monoclinic hafnium oxide (P2_1/c, #14), O(i) defect, total magnetic moment 1 μB for q = +1 and 0 μB for q = 0
functional: r2SCAN
generalised configuration coordinate offset ΔQ between the +1 and 0 charge states: 6.19 amu^½ Å
max. atomic displacement, +1/0: 0.85 Å

interstitial H near the interface of SiO2 on Si0.75Ge0.25(110) strained to Si, 0.6 Å into the Si0.75Ge0.25 from interface 2, bonded to 2 Si at charge +1, bonded to 1 Si at charge -1
functional: HSE06
remark: one site in one model; this method missed its lab check; includes rebonding
mass-weighted structural difference between the equilibrium geometries in charge states +1 and -1: 5.8 amu^½ Å

silicon-I, Sc(Si) defect, net spin moment: 0 μB for charge +1, 1 μB for charge 0, metastable defect configuration for charge 0
functional: HISS
remark: it has rearranged away from the named sites
generalised configuration coordinate offset ΔQ between the +1 and 0 charge states: 1.08 amu^½ Å
max. atomic displacement, +1/0: 0.10 Å

alpha-gallium nitride, Sc(Ga)–V(N), total magnetic moment 0 μB for q = +1 and 1 μB for q = 0
functional: HISS
generalised configuration coordinate offset ΔQ between the +1 and 0 charge states: 2.34 amu^½ Å
max. atomic displacement, +1/0: 0.13 Å

4H-silicon carbide, Ca(Si) defect, Si_k site, net magnetic moment 2 μB when the charge is 0 and 1 μB when it is -1
functional: HISS
remark: the spin is unsure
generalised configuration coordinate offset ΔQ between the 0 and -1 charge states: 1.13 amu^½ Å
max. atomic displacement, 0/-1: 0.11 Å

beta-silicon nitride, Ga(Si) defect, total magnetic moment 1 μB for q = 0 and 0 μB for q = -1
functional: r2SCAN
generalised configuration coordinate offset ΔQ between the 0 and -1 charge states: 0.87 amu^½ Å
max. atomic displacement, 0/-1: 0.07 Å

alpha-quartz silica, Ir(i) defect, net spin moment: 0 μB for charge +3, 1 μB for charge +2, metastable defect configuration for charge +2
functional: r2SCAN
remark: an unsure charge correction; one charge would lose its carrier to a band
generalised configuration coordinate offset ΔQ between the +3 and +2 charge states: 7.24 amu^½ Å
max. atomic displacement, +3/+2: 0.38 Å

α-Al2O3 (R-3c), interstitial Ir, net spin 0 μB at charge +1 and 1 μB at charge 0
functional: r2SCAN
remark: one charge is never the lowest (negative U)
generalised configuration coordinate offset ΔQ between the +1 and 0 charge states: 4.72 amu^½ Å
max. atomic displacement, +1/0: 0.29 Å

wurtzite aluminum nitride, Be(Al)–V(Al), total magnetic moment 1 μB for q = -1 and 0 μB for q = -2
functional: r2SCAN
remark: the spin is unsure; may be a broken-symmetry spin state; the pair isn't bound at some charges
generalised configuration coordinate offset ΔQ between the -1 and -2 charge states: 0.83 amu^½ Å
max. atomic displacement, -1/-2: 0.06 Å

IGZO (P2/m, #10), V(Ga) defect, ordered cations, spin moment of 1 μB in the 0 charge state and 0 μB in the -1 charge state
functional: r2SCAN
remark: one charge is never the lowest (negative U); the same atoms are lower as another defect; the spin is unsure
generalised configuration coordinate offset ΔQ between the 0 and -1 charge states: 4.83 amu^½ Å
max. atomic displacement, 0/-1: 0.40 Å

C (Fd-3m), Ge on C's site next to a vacancy of C, net spin 2 μB at charge 0 and 1 μB at charge -1
functional: DD-r2SCAN
generalised configuration coordinate offset ΔQ between the 0 and -1 charge states: 0.22 amu^½ Å
max. atomic displacement, 0/-1: 0.02 Å

Si2N2O (Cmc21), Zn on Si's site, net spin 1 μB at charge -1 and 0 μB at charge -2
functional: HSE06
generalised configuration coordinate offset ΔQ between the -1 and -2 charge states: 1.49 amu^½ Å
max. atomic displacement, -1/-2: 0.14 Å